Calculated properties

demicheleite-(I) (BiSI) [Pnma], neutral Bi-on-S antisite, 24-atom cell, from the pure elements by MACE-MPA-0+D3(BJ) (machine-learned potential) → defect formation energy 1.6 eV
zircon-type HfSiO4, neutral Si vacancy, 36-atom simulation cell, with respect to the elemental phases by PW91 (remark: doubtful: it includes the strain energy of another functional's geometry) → defect formation energy 14.2 eV
B2 MgAu [Pm-3m], neutral Au on the Mg site, Mg-rich environment, 32 atoms per supercell by DFT (r2SCAN) → defect formation energy 2.2 eV
In2AlNSb2 [P3m1], neutral In vacancy (3-fold site), 24-atom cell, from the pure elements by DFT (PBEsol) → defect formation energy 1.2 eV
ZrSiC2 [P3m1], neutral C vacancy (next to 1 Si and 3 Zr), 32-atom cell, from the pure elements by DFT (PBEsol) → defect formation energy 1.0 eV
Bi1 Sb1 Te3 [P-1], neutral Bi on the Sb site, 30-atom simulation cell, with respect to the elemental phases by PBE+D3(BJ) → defect formation energy -0.3 eV
Ag1 Al6 [C2/m], neutral Ag on the Al site (next to 3 Ag and 9 Al), Al-rich environment, 28 atoms per supercell by PET-MAD-S 1.6 (machine-learned potential) → defect formation energy -0.1 eV
ordered Hf0.5Ti0.5Si2 [F222], neutral O at an interstitial site, 36-atom simulation cell, with respect to the elemental phases by MACE-MPA-0 (machine-learned potential) → defect formation energy -1.6 eV
Ga1 Se1, neutral Se vacancy in a sheet, Se-rich environment, 36 atoms per supercell by revPBE+D3(BJ) (remark: doubtful: it includes the strain energy of another functional's geometry) → defect formation energy 2.7 eV
layered LiCoO2 [R-3m], neutral Co vacancy, 28-atom cell, from the pure elements by DFT (PBEsol) → defect formation energy 2.2 eV
KNaH2S2 [Pm], neutral K interstitial, 36-atom cell, from the pure elements by DFT (LDA) (remark: doubtful: it includes the strain energy of another functional's geometry) → defect formation energy -0.2 eV
Ge3SiO8 [C2], neutral O interstitial, 24-atom cell, from the pure elements by MACE-MPA-0 (machine-learned potential) → defect formation energy 1.6 eV
ordered BiSbS1.5Te1.5, neutral Te vacancy (site 2 of 3) in a sheet, 20-atom simulation cell, with respect to the elemental phases by DFT (r2SCAN) (remark: doubtful: it includes the strain energy of another functional's geometry) → defect formation energy 1.9 eV
O2 Pb1 Sn1 [I-4m2], neutral Pb vacancy, 32-atom simulation cell, with respect to the elemental phases by DFT (PBE) (remark: doubtful: it includes the strain energy of another functional's geometry) → defect formation energy 2.4 eV
Ag2 Na1 [Fd-3m], neutral Na vacancy, Ag-rich environment, 24 atoms per supercell by PET-OMat-S (machine-learned potential) → defect formation energy 0.6 eV
ordered CdSe0.5Te0.5 [R3m], neutral Se on the Te site, biaxially strained by -1.2% in the (0001) plane ({111} in cubic notation), cell of 28 atoms, elemental reference states by PBE+D3 (remark: doubtful: it includes the strain energy of another functional's geometry) → defect formation energy -0.4 eV
Bi1 Sb3 Te6 [Cm], neutral Te vacancy (site 2 of 6), 30-atom simulation cell, with respect to the elemental phases by DFT (PBE) → defect formation energy 1.2 eV
S1 Te1 W1 [P-6m2], neutral W vacancy (next to 6 S), 36-atom simulation cell, with respect to the elemental phases by rVV10 → defect formation energy 4.2 eV
Mg3S2Se [I-4m2], neutral Se vacancy, 30-atom cell, from the pure elements by DFT (LDA) (remark: doubtful: it includes the strain energy of another functional's geometry) → defect formation energy 4.0 eV
As2 B5 P3 [R3m], neutral Li at an interstitial site, 40-atom simulation cell, with respect to the elemental phases by SevenNet-0+D3(BJ) (machine-learned potential) → defect formation energy 0.3 eV
alpha-CsHF2, neutral H vacancy, 32-atom simulation cell, with respect to the elemental phases by DFT (PBE) → defect formation energy 3.7 eV
ordered Mg0.2Zn0.8O [R3m], neutral Zn vacancy (site 2 of 4), 30-atom simulation cell, with respect to the elemental phases by DFT (PBEsol) → defect formation energy 5.5 eV
O4 Ta1 Y1 [P21], neutral Y self-interstitial, 24-atom simulation cell, with respect to the elemental phases by DFT (PBE) → defect formation energy 3.9 eV
Ga1 In2 N3 [C2/m], neutral Ga vacancy, biaxially strained by +2.25% in the (10-10) plane ({211} in cubic notation), cell of 24 atoms, elemental reference states by DFT (PBEsol) (remark: doubtful: it includes the strain energy of another functional's geometry) → defect formation energy 5.0 eV
α-cristobalite SiO2 [P41212], neutral O interstitial, 24-atom cell, O-rich by SevenNet-l3i5 (machine-learned potential) → defect formation energy 2.1 eV
Heusler VFe2Sn, neutral Sn on the Fe site, 32-atom simulation cell, with respect to the elemental phases by DFT (PBEsol) (remark: not the ground state) → defect formation energy 3.4 eV
Ga2Al2GeO8 [C2/m], neutral Ga vacancy, 26-atom cell, from the pure elements by DFT (r2SCAN) → defect formation energy 9.8 eV
CdZnO2 [P-4m2], neutral Zn-on-Cd antisite, under -2.4% of biaxial strain in the (001) plane (on the ordered crystal's own axes), 32-atom cell, from the pure elements by MACE-MPA-0 (machine-learned potential) → defect formation energy -0.9 eV
Br1 Ga1 S1 [Pmmn], neutral Br self-interstitial, 24-atom simulation cell, with respect to the elemental phases by PBE+D3 (remark: doubtful: it includes the strain energy of another functional's geometry) → defect formation energy 1.9 eV
zinc-blende ZnSe [F-43m], neutral H interstitial, 32-atom cell, Zn-rich by PET-OMat-S+D3(BJ) (machine-learned potential) → defect formation energy 1.8 eV
L11 PtAg, neutral Pt vacancy, Pt-rich environment, 32 atoms per supercell by PET-OMat-S (machine-learned potential) → defect formation energy 1.7 eV
CaF2 [Fm-3m], neutral Cu interstitial, 24-atom cell, Ca-rich by DFT (LDA) (remark: doubtful: it includes the strain energy of another functional's geometry) → defect formation energy 5.2 eV